Within r²SCAN, V_O with added F near the a-Al₂O₃/a-InGaZn₄O₇ interface (depth in a-Al₂O₃ = 0.2 Å, relative to interface 1) (remark: one site in one model; shallow levels aren't counted) is found to have a stable charge q between the valence and conduction band edges of a-InGaZn₄O₇ of 1 e.

vacant O site near the boundary between non-crystalline HfO₂ and non-crystalline InGaZn₄O₇ (depth in a-InGaZn₄O₇ = 2.7 Å, relative to interface 1) was studied in HSE06 (remark: one site in one model; shallow levels aren't counted; includes a wider rearrangement of the stack; a lower structure may be missing), where its stable charge q between the valence and conduction band edges of a-InGaZn₄O₇ equals 2 e.